Simulation summary

Formula & Method & Nearest-neighbour distance to Ir at the foot of the step [Å] & QTAIM charge at the foot of the step [e] & Absolute value of the Hirshfeld magnetic moment at the step's foot [μ_B] \\
\hline
single Hf adatom at a close-packed step on vicinal Ir(100) & r2SCAN+rVV10 & 2.59 & 1.67 & 0.00 \\